First-principles data

formula & space group & theory & density of states within about 0.2 eV of the Fermi energy [states/eV per atom] \\
\hline
Co3NiC2 & Pm & RPBE & 0.694 \\